Simulation summary

formula  case  functional  remark  Cu 2p3/2 chemical shift referenced to the substrate's own Cu 2p3/2 line [eV]
bare Cu2O (111) substrate  surface Cu atom (bonded to O; 1.2 Å below the surface's top heavy atom; one of 4 alike)  PBEsol ΔSCF on r2SCAN+rVV10 geometries  its lab check passed, but had no case like this; another termination may be more stable; the surface is metastable, as it has a lower form; less sure for a transition metal in a compound  0.12